DFT results

* CaCuO2 (space group Pmmn): revTPSS (remark: doubtful: the gap is so narrow that the bands may be crossed or inverted) calculated band-gap energy 0.08 eV [expt.: CaCuO2 (P4/mmm): band gap = 1.5 eV]
* InCuAl2O4 (space group P-6m2): AM05 (remark: doubtful: the gap is so narrow that the bands may be crossed or inverted) calculated band-gap energy 0.05 eV